| Crystal | Case | Functional | Remark | Result |
|---|---|---|---|---|
| substitutional Si on an Ga site near the amorphous SiO₂/amorphous InGaZnO₄ interface | 5-coordinated site (all O) in amorphous InGaZnO₄, 6.2 Å away from interface 2 | HISS | one site in one model; shallow levels aren't counted | q for E_VBM ≤ E_F ≤ E_CBM in a-InGaZnO₄ 1 e |
| HfO₂/SiO₂ on Si₀.₅Ge₀.₅(001) pseudomorphically strained to Si | Ge atom (bonded to 3 Si at 2.37 to 2.40 Å and 1 Ge at 2.40 Å; 6.1 Å from the defect's centre; 7.4 Å into the Si0.5Ge0.5 from the Si0.5Ge0.5/SiO2 interface at the channel's upper face) at interstitial H (charge -1; 7.2 Å into the Si0.5Ge0.5 from the Si0.5Ge0.5/SiO2 interface at the channel's upper face) in a stack | r2SCAN ΔSCF on HSE06 geometries | atoms' shifts narrowly missed their lab check; one small model of the interface; the alloy is an ordered stand-in | ΔE_B(Ge 2p) relative to the same atom in the defect-free system -0.18 eV |
| near-interface N dangling bond with two Si back bonds for Si₃N₄ on polar-oriented GaN | 2.7 Å into the amorphous Si3N4 from interface 1, the Ga face, (0001), of GaN against Si3N4, total charge 0, reaction: N-H + H′2 → N-H′ + HH′ | r2SCAN + harmonic transition-state theory | one path at one site in one model; only one step of a longer route, starting from an intermediate; only H's modes are counted; no tunnelling; not checked against measurements | forward H/D kinetic isotope effect at 125 °C 2.3; forward H/D kinetic isotope effect at 400 °C 2.1; hydrogen-to-deuterium isotope effect on the backward reaction rate at 125 °C 2.3; hydrogen-to-deuterium isotope effect on the backward reaction rate at 400 °C 2.1 |
| amorphous In-Ga oxide (In:Ga = 1:2) | Ga atom (bonded to 4 O; 3.92 Å from the defect) at an O vacancy (charge +2; the missing O was bonded to 1 In and 2 Ga; nearest metals Ga at 2.0 Å, Ga at 2.1 Å, In at 2.2 Å, Ga at 3.3 Å and Ga at 3.5 Å) | HSE06 on r2SCAN geometries | such values missed their lab check; a learned potential made the glass; the sign means little, as η is near 1 | ⁷¹Ga NMR quadrupolar coupling parameter C_Q -13.3 MHz |